DFT results

crystal; system; functional; remark; transition level above valence band of 4H-SiC (+2/+1) [eV]
P on Si's site with added H near the interface of nitrided SiO2 on the polar faces of 4H-SiC; 0.7 Å into the 4H-SiC from interface 1, the Si face, (0001), of 4H-SiC against nitrided SiO2; r²SCAN; "one site in one model; a metastable level in HSE06; its depth differs with its charge; the same calculation in HSE06 missed its lab check"; 1.41